formula  space group  system  theory  remark  result
tetragonal Ta8Rh  I4/mmm, tetragonal  -  DFT (PBEsol)  -  bulk modulus 220 GPa
tetragonal ordered ZnSe0.2Te0.8(100)  I-4m2, tetragonal  8.5 Å film  DFT (PBEsol)  -  surface energy 0.3 J/m²
tetragonal Zr2Co2Au(100)  P4/mbm, tetragonal  3.4 Å film  r2SCAN+rVV10  doubtful: it includes the strain energy of another functional's geometry  surface energy 2.0 J/m²
tetragonal TaRhAl2(110)  P4/mmm, tetragonal  16.5 Å film  hybrid DFT (HSE06)  -  density of states within about 0.2 eV of the Fermi level 0.323 states/eV per atom
orthorhombic B3N2P  C222, orthorhombic  -  N12-SX  -  theoretical widest gap near the Fermi level 2.431 eV; theoretical gap between filled and empty levels 2.431 eV
Ti4RuAg  P4/mmm  (110) surface, 6.4 Å film  DFT (r2SCAN)  -  surface energy 2.2 J/m²
monoclinic TiVSn2S8  P2/m, monoclinic  two-dimensional structure, 1 layer  HSE06+D3(BJ)  -  largest spin moment on one atom 1.034 μB
cubic MnCo2Ge  Fm-3m, cubic  As-on-Co substitution (As_Co), 25% As  hybrid DFT (HSE06)  -  density of states within about 0.4 eV of the Fermi level 0.284 states/eV per atom; spin polarisation near the Fermi level 12.69 %; net spin moment of the cell 12.04 μB; largest spin moment on one atom 4.075 μB